DFT results

Q: What does PET-OMAD-S (machine-learned potential) give for an In_i (q = 0) center in In1 Mg3 Rh3 (space group R-3m, no. 166) (28-atom cell, from the pure elements)?
A: The formation energy E_f is -0.81 eV.

Task: estimate the r2SCAN+rVV10 result for the (110) surface plane of Cr1 Ta8 (space group I4/mmm, no. 139) (6.9 Å film).
Answer: density of states within about 0.2 eV of the Fermi energy 1.242 states/eV per atom

Q: What does r2SCAN give for NaLi2AgIn2Ga2S8 (space group C2)?
A: The mh* (harmonic average over directions) is 0.715 m_0 and the ΔH_mix relative to NaLiInGaS4 (I-4) and LiAgInGaS4 (I-4) is 2.219 meV per atom.

Task: estimate the HSE06 result for a v_Si (q = 0) center (site 4 of 6) in Ge2 Si3 Sn1 (space group P1, no. 1) (48-atom cell, from the pure elements) (remark: doubtful: it includes the strain energy of another functional's geometry).
Answer: formation energy E_f 2.07 eV

Task: estimate the PBEsol result for a Ti_Cr (q = 0) center in Cr1 N1 Ti1 (space group P4/nmm, no. 129) (24-atom cell, from the pure elements).
Answer: formation energy E_f -0.11 eV

Q: What does r2SCAN give for a (100) film of Ta2WMn (about 9 Å thick ({110} on the underlying cubic axes))?
A: The work function is 4.76 eV.

Task: estimate the r2SCAN result for a v_Sc (q = 0) center (13-fold site) in Au2 Mg1 Sc3 (space group P4/mmm, no. 123) (54-atom cell, from the pure elements).
Answer: formation energy E_f 1.38 eV

Q: What does PBEsol give for Au12 In1 Pd3 (space group P4/mmm, no. 123)?
A: The density of states within about 0.4 eV of the Fermi energy is 0.317 states/eV per atom.

Q: What does HSE06 give for Cs2 Cu6 S2 Se1 Te1 (space group Cm, no. 8) (remark: doubtful: it relaxed to a cell whose proportions differ from the given one's by over 8%)?
A: The calculated band gap Eg is 2.78 eV.

Q: What does PET-MAD-S 1.6 (machine-learned potential) give for the (001) surface of Na3ScF6 (space group P21/c) (8.1 Å film)?
A: The γ_surf is 0.53 J/m².

Q: What does SevenNet-l3i5 (machine-learned potential) give for a Cd_Ag center (site 1 of 3) in Ag5 Cu4 (space group R3, no. 146) (1 in 20)?
A: The energy of substitution is -0.12 eV.

Q: What does HSE12 give for a S_O center (site 2 of 3) in Al4 C1 O4 (space group Cmc21, no. 36) (3.12% S)?
A: The calculated widest gap in the density of states around EF is 4.390 eV and the calculated electronic gap between occupied and empty levels is 4.390 eV.

Task: estimate the LDA result for F18 Os1 Ru2 Zn3 (space group P3, no. 143).
Answer: net magnetization 0.25 Bohr magnetons per atom

Q: What does LDA give for a Sn_Ga center in Al1 As4 Ga1 In2 (space group I-42m, no. 121) (1 in 5) (remark: doubtful: it includes the strain energy of another functional's geometry)?
A: The energy of substitution is 0.93 eV.

Task: estimate the PBEsol0 result for Hg6 S5 Se3 Te1 Zn3 (space group P1, no. 1) (close pair) (remark: doubtful: it includes the strain energy of another functional's geometry).
Answer: pair association energy (negative favors association) -0.126 eV

Q: What does vdW-DF3-opt1 give for the (11-20) surface of Ti4GaGeN2 (space group P-6m2) (6.0 Å film) (remark: doubtful: it includes the strain energy of another functional's geometry)?
A: The γ_surf is 2.29 J/m².